Simulation summary

Within DFT-r2SCAN, Ga4Pd2Sc3 in #12 is found to have a mean Bader charge (Sc) of 1.54 e, a mean Bader charge (Pd) of -1.36 e and a mean Bader charge (Ga) of -0.48 e.